DFT results

Task: estimate the r2SCAN on HSE06 geometries result for Al at the Hf position (AlHf) in monoclinic hafnium oxide (charge +1, spin 1, about C1 symmetry, nucleus: O with 1 Al at 1.99 Å and 3 Hf at 2.20 to 2.55 Å, 3.07 Å from the atom with the most spin) (remark: a lower, rearranged state exists).
Answer: oxygen-17 quadrupole coupling constant (QCC) -1.86 MHz and site spin magnetisation (Voronoi-cell integration) 0.095 electrons

Q: What does r2SCAN on HSE06 geometries give for B on Si's site next to Ga on Si's site in alpha-quartz SiO2 [P3221] (charge -1, spin 1/2, about C1 symmetry, nucleus: O with 1 B at 1.44 Å and 1 Si at 1.60 Å, 2.3 Å from the atom with the most spin)?
A: The oxygen-17 quadrupole coupling constant (QCC) is -5.34 MHz and the site spin magnetisation (Voronoi-cell integration) is 0.093 electrons.

Task: estimate the r2SCAN on HSE06 geometries result for the O self-interstitial (O$_{\mathrm{i}}$) in alpha-alumina (charge -1, spin 1/2, about C2 symmetry, nucleus: O with 3 Al at 1.84 to 1.99 Å and 1 O at 1.86 Å, part of the defect and with the most spin, mean of 2 alike) (remark: this charge is never the stable one).
Answer: oxygen-17 quadrupole coupling constant (QCC) -5.67 MHz and site spin magnetisation (Voronoi-cell integration) 0.460 electrons

Q: What does r2SCAN on HSE06 geometries give for the Al–vacancy complex (AlTi–VO) in rutile titanium dioxide (charge 0, spin 1/2, about C1 symmetry, nucleus: O with 3 Ti at 1.86 to 2.00 Å, 2.0 Å from the atom with the most spin) (remark: the sign means little, as η is near 1)?
A: The oxygen-17 quadrupole coupling constant (QCC) is 1.03 MHz.

Q: What does r2SCAN on HSE06 geometries give for a Zr vacancy (VZr) in monoclinic ordered Hf$_{0.5}$Zr$_{0.5}$O$_2$ [Pc, no. 7] (polar orthorhombic phase, Hf and Zr in alternate (001) planes, charge -3, spin 1/2, about C1 symmetry, nucleus: O with 2 Hf at 2.16 to 2.28 Å, 2 Zr at 2.17 to 2.28 Å and 1 O at 2.20 Å, 2.2 Å from the atom with the most spin) (remark: this charge is never the stable one)?
A: The oxygen-17 quadrupole coupling constant (QCC) is -2.58 MHz and the site spin magnetisation (Voronoi-cell integration) is 0.184 electrons.